Compound & Space group & System & Theory & Remark & M_tot per cell [Bohr magnetons] & Largest atomic spin magnetic moment [Bohr magnetons] \\
\hline
ordered Mg₀.₅Zn₀.₅O & P4̄m2, tetragonal & Mg-site Ag (Ag_Mg), sublattice concentration 1/8 & r2SCAN meta-GGA & - & 1 & 0.321 \\
Ge9Si & Cm & neutral H interstitial, 30-atom cell & DFT (PBEsol) & doubtful & 0.333 & 0.030 \\
LuBi2O4Cl & P4/mmm & Se substituting for Cl, 1 in 4 & PBE+D3 & doubtful: the moment doesn't fit the electron count, so bands are partly filled on this k-mesh & 0.847 & 0.466 \\
ordered Si₁.₅Ge₁.₅N₄ & Pm, monoclinic & Ge-site Bi (Bi_Ge) (site 2 of 3), sublattice concentration 1/6 & PW91 & doubtful & 0.500 & 0.093 \\
ordered In₀.₅Al₀.₅P₀.₅As₀.₅ & R3m, rhombohedral & neutral As interstitial (Asᵢ), 28-site supercell & DFT (PBE) & - & 0.958 & 0.147 \\
In₂Ga₃YN₆ (indium gallium yttrium nitride) & P3m1, trigonal & N-site C (C_N) (site 1 of 6), with 16.7% carbon & r2SCAN meta-GGA & doubtful & 0.358 & 0.177 \\
GeSSe & Cc, monoclinic & Ge-site Ga (Ga_Ge), with 12.5% gallium & DFT (PBE) & doubtful: the moment doesn't fit the electron count, so bands are partly filled on this k-mesh & 0.894 & 0.081 \\
Hf2SnSe6 & P-3m1 & P substituting for Se (site 1 of 3), 1 in 24 & PBE+D3(BJ) & doubtful & 0.315 & 0.035 \\
Cs₂Mn₃S₄ (cesium manganese sulfide) & Ibam, orthorhombic & Mn-site Fe (Fe_Mn) (site 1 of 2), with 16.7% iron & r2SCAN meta-GGA & not the ground state & 29 & 4.379 \\
ordered In₀.₅Ga₀.₅Se & P3̄m1, trigonal & In-site Pb (Pb_In), sublattice concentration 1/8 & PBE+D3(BJ) & doubtful: the moment doesn't fit the electron count, so bands are partly filled on this k-mesh & 0.556 & 0.109 \\
Ta₃VO₁₀ (tantalum vanadium oxide) & Amm2, orthorhombic & O-site N (N_O) (site 2 of 6), with 5% nitrogen & DFT (PBEsol) & - & 1.001 & 0.447 \\
ordered Cd₀.₇₅Mg₀.₂₅S₀.₅Se₀.₅ & Cmm2, orthorhombic & neutral Cd vacancy (V_Cd) (site 2 of 2), 32-site supercell & r2SCAN meta-GGA & - & 1.925 & 0.330 \\
ZrSn3S8 & R-3m & P substituting for S (next to 3 Sn), 1 in 16 & DFT (PBE) & - & 1 & 0.482 \\
BN & P6̄m2, hexagonal & N-site C (C_N) (site 1 of 2), with 4.17% carbon & mBJ & - & 1 & 0.343 \\
ilmenite-type MnNiO3 & R-3 & neutral Mn vacancy, 40-atom cell & RPBE & - & 7 & 2.547 \\
NbWSe₃Te & P3m1, trigonal & Nb-site vanadium, sublattice concentration 1/4 & HSE06 hybrid DFT & - & 3.799 & 1.718 \\